DFT results

With r2SCAN+rVV10, we obtain for TiAl (101) (P4/mmm) deposited on CaZnF4 (112) (I41/a) a minimum atom–atom distance between film and substrate of 1.97 Å and an interface dipole (ID) of 0.494 eV. With r2SCAN+rVV10, we obtain for P-6m2 NbN(10-10) on Pnma NdGaO3(001) a minimum atom–atom distance between film and substrate of 1.97 Å and an interface dipole (ID) of 1.43 eV. With r2SCAN+rVV10, we obtain for Na (100) (Im-3m) deposited on BaWO4 (001) (I41/a) a minimum atom–atom distance between film and substrate of 2.32 Å and an interface dipole (ID) of 0.418 eV. With r2SCAN+rVV10, we obtain for ZrRh3 (110) (Pm-3m) deposited on Rb2O (110) (Fm-3m), fit 2 a minimum atom–atom distance between film and substrate of 1.98 Å and an interface dipole (ID) of 3.00 eV. With r2SCAN+rVV10, we obtain for ZrGeTe4 (010) (Cmc21) deposited on Si (100) (Fd-3m), fit 2 a minimum atom–atom distance between film and substrate of 2.53 Å. With r2SCAN+rVV10, we obtain for Cu (111) (Fm-3m) deposited on CuCrO2 (1-102) (R-3m) a minimum atom–atom distance between film and substrate of 2.01 Å and an interface dipole (ID) of 0.775 eV. Calculations on Ba3SnO (110) (Pm-3m) deposited on ScAlN2 (110) (Pmc21) [wurtzite (10-10)] with r2SCAN+rVV10 yield a minimum atom–atom distance between film and substrate of 1.98 Å and an interface dipole (ID) of -0.300 eV. With r2SCAN+rVV10, we obtain for Pnma TiSi(210) on P21/c TaON(100) a minimum atom–atom distance between film and substrate of 1.90 Å and an interface dipole (ID) of -0.602 eV. With r2SCAN+rVV10, we obtain for Pm-3m TiRu(100) on 4H SiC(10-10) a minimum atom–atom distance between film and substrate of 2.04 Å and an interface dipole (ID) of -0.677 eV. Calculations on Pm-3m TbZn(110) on P3221 SiO2(10-10) with r2SCAN+rVV10 yield a minimum atom–atom distance between film and substrate of 2.08 Å. Calculations on V3Ge (100) (Pm-3n) deposited on Ca4Bi2O (001) (I4/mmm) with r2SCAN+rVV10 yield a minimum atom–atom distance between film and substrate of 3.00 Å and an interface dipole (ID) of 0.877 eV. Calculations on Rh (111) (Fm-3m) deposited on CsICl2 (11-20) (R-3m) with r2SCAN+rVV10 yield a minimum atom–atom distance between film and substrate of 2.27 Å and an interface dipole (ID) of -0.444 eV. Calculations on Fm-3m Al(110) on I-42d CdSiAs2(110), fit 2 with r2SCAN+rVV10 yield a minimum atom–atom distance between film and substrate of 2.51 Å and an interface dipole (ID) of -0.358 eV. With r2SCAN+rVV10, we obtain for Hf3AlN (001) (Cmcm) deposited on Cs2PtC2 (10-10) (P-3m1) a minimum atom–atom distance between film and substrate of 2.50 Å and an interface dipole (ID) of 3.36 eV. With r2SCAN+rVV10, we obtain for TiC (100) (Fm-3m) deposited on ScAuSn (100) (F-43m) a minimum atom–atom distance between film and substrate of 2.15 Å and an interface dipole (ID) of 0.378 eV. Calculations on Fm-3m Ag(110) on P21/m HfS3(001) with r2SCAN+rVV10 yield a minimum atom–atom distance between film and substrate of 2.61 Å and an interface dipole (ID) of -0.624 eV. With r2SCAN+rVV10, we obtain for CaCO3 (0001) (R-3c) deposited on WSe2 (0001) (P63/mmc) a minimum atom–atom distance between film and substrate of 3.04 Å and an interface dipole (ID) of 0.0623 eV. Calculations on TiN (100) (Fm-3m) deposited on KNdS2 (10-14) (R-3m) with r2SCAN+rVV10 yield a minimum atom–atom distance between film and substrate of 2.74 Å and an interface dipole (ID) of 0.230 eV. With r2SCAN+rVV10, we obtain for BaNb7O9 (001) (P4/mmm) deposited on BiCuS2 (001) (Pnma) a minimum atom–atom distance between film and substrate of 2.57 Å and an interface dipole (ID) of -1.76 eV. With r2SCAN+rVV10, we obtain for TiTc (111) (Pm-3m) deposited on TiS2 (0001) (P-3m1), fit 2 a minimum atom–atom distance between film and substrate of 2.27 Å and an interface dipole (ID) of -1.58 eV. With r2SCAN+rVV10, we obtain for Cu (111) (Fm-3m) deposited on AcCl3 (10-10) (P63/m) a minimum atom–atom distance between film and substrate of 2.37 Å and an interface dipole (ID) of 0.316 eV. With r2SCAN+rVV10, we obtain for NbPd3 (001) (I4/mmm) deposited on InN (10-10) (P63mc) a minimum atom–atom distance between film and substrate of 1.88 Å and an interface dipole (ID) of 0.423 eV. With r2SCAN+rVV10, we obtain for Ti (10-10) (P63/mmc) deposited on CaB2O4 (001) (Pbcn), fit 2 a minimum atom–atom distance between film and substrate of 1.92 Å and an interface dipole (ID) of 1.38 eV. With r2SCAN+rVV10, we obtain for Ti5Si4 (001) (P41212) deposited on RbAu (110) (Pm-3m) a minimum atom–atom distance between film and substrate of 2.39 Å and an interface dipole (ID) of 1.98 eV. With r2SCAN+rVV10, we obtain for P212121 ZnO2H2(001) on P3221 SiO2(10-11), fit 2 a minimum atom–atom distance between film and substrate of 1.62 Å. With r2SCAN+rVV10, we obtain for Nb3Si2 (110) (P4/mbm) deposited on Bi2O2Te (103) (I4/mmm) a minimum atom–atom distance between film and substrate of 1.67 Å and an interface dipole (ID) of 0.556 eV. With r2SCAN+rVV10, we obtain for TiRu (110) (Pm-3m) deposited on ZnTe (110) (F-43m) a minimum atom–atom distance between film and substrate of 2.52 Å and an interface dipole (ID) of 0.927 eV. With r2SCAN+rVV10, we obtain for I4/mmm MoSi2(110) on R-3 ZnTiO3(0001) a minimum atom–atom distance between film and substrate of 2.52 Å and an interface dipole (ID) of -0.537 eV. With r2SCAN+rVV10, we obtain for SrTl (110) (Pm-3m) deposited on InGaP2 (112) (P-4m2) [zincblende (110)], fit 2 a minimum atom–atom distance between film and substrate of 3.00 Å and an interface dipole (ID) of -1.47 eV. With r2SCAN+rVV10, we obtain for Nb2Se3 (10-1) (P21/m) deposited on LiI (110) (Fm-3m) a minimum atom–atom distance between film and substrate of 2.99 Å and an interface dipole (ID) of 0.148 eV. Calculations on Ti5Al2C3 (0001) (R-3m) deposited on HfSe3 (001) (P21/m) with r2SCAN+rVV10 yield a minimum atom–atom distance between film and substrate of 2.44 Å and an interface dipole (ID) of 0.0501 eV. With r2SCAN+rVV10, we obtain for F-43m CdSe(110) on Pn-3m Cu2O(110) a minimum atom–atom distance between film and substrate of 2.27 Å and an interface dipole (ID) of 0.718 eV.